Computed values

Compound  Space group  Theory  min. optical phonon freq. at Γ (imag. as negative) [cm^-1]
Ca2 Ge1 Sn1 Zn2  P-6m2  HSE06  11.34